Computed values

low-density amorphous InGaZnO$_{4}$ (5.53 g/cm³), O atom (bonded to 1 In, 2 Ga and 1 Zn; 3.92 Å from the defect) at an O vacancy holding one H (charge +1; as H on metal; the missing O was bonded to 2 In and 1 Zn; nearest metals In at 2.1 Å, In at 2.1 Å, Zn at 2.7 Å, Zn at 3.6 Å and Zn at 3.6 Å); r²SCAN (remark: such values missed their lab check; a learned potential made the glass); NQCC C_Q for ¹⁷O: 4.03 MHz; EFG asymmetry parameter η: 0.13